Simulation summary

formula, space group, case, theory, result
Al₂Ga₂Ba, P4/nmm, -, r2SCAN, formation energy -0.42 eV atom⁻¹
CoMo₃B₃, Cmcm, -, r2SCAN, nearest-neighbour spacing d(B–B) 1.88 angstrom; nearest-neighbour Co–B distance 2.05 angstrom; nearest-neighbour Mo–B distance 2.30 angstrom
Ba3MgSn2O9, P-3m1, -, HSE06, calculated spin-resolved band gap (one channel) 4.56 eV
NaMgIrH4, P21/m, -, r²SCAN shifted to the HSE06 gap, RI (long-wavelength limit) 2.35; ε_inf 5.53; refractive index n (λ = 589 nm) 2.59; birefringence Δn at long wavelengths 0.417; double refraction for 589 nm light 0.654; direct-transition absorption onset at α = 1 × 10⁴ cm⁻¹ 2.60 eV
Tm₃Li₂Ge₃, Cmcm, -, r2SCAN, "resistivity × MFP, worst axis 106 ×10⁻¹⁶ Ω m²; spin polarization of the current 37 %"
CsLiPuO3, P21/m, -, r2SCAN, μ_0M_s 0.43 T
NbCs₂Cl₄F₂, C2/m, -, r²SCAN+rVV10, electron effective mass along the b axis 15 m_e; conduction-band effective mass along a 17 m_e
Sn₂Nb₃Ti₃, R32, 119Sn Mössbauer effect, r2SCAN, δ(Sn) relative to CaSnO₃ or SnO₂ 1.45 mm/s; Sn Mössbauer ΔEQ -0.01 mm/s; main component Vzz of the EFG tensor at Sn 0.158 ×10²¹ V/m²; EFG asymmetry (Sn) 0.00
YMnAl5, P4/mmm, -, r2SCAN, optical reflectivity R at 450 nm 56 %; optical reflectivity R at 550 nm 54 %; optical reflectivity R at 633 nm 57 %; optical reflectivity R at 650 nm 58 %
Au₂Pd₂V, I4/mmm, -, r2SCAN, volume per atom 15.8 Å³/atom
ThPb₂F₈, C2/m, -, HSE06, calculated direct gap Eg^dir 6.69 eV; calculated energy gap including spin-orbit interaction 6.07 eV; calculated direct band gap with SOC 6.23 eV
La₃As₂Se, P3̄m1, -, r²SCAN+rVV10, average QTAIM charge of La 1.64 e; average QTAIM charge of As -1.75 e; average QTAIM charge of Se -1.42 e